DFT results

Sc6AsSe5 in C2/m, No. 12 / r2SCAN / density 5.00 g/cm³ / energy above competing phases 13 meV/atom / cohesive energy 5.11 eV/atom / states at Fermi level 0.49 per eV per atom